Simulation summary

According to r²SCAN, Ca<sub>2</sub>MgAu<sub>2</sub>In<sub>3</sub> in Cm, monoclinic has a CIE L* of 81, a color coordinate a* of -1, a b* coordinate in CIELAB colour space of -2 and a C* of 3.
According to r²SCAN, ScMg<sub>2</sub>Zn<sub>6</sub> in P6/mmm, hexagonal has a CIE L* of 87, a color coordinate a* of 3, a b* coordinate in CIELAB colour space of 6 and a C* of 7.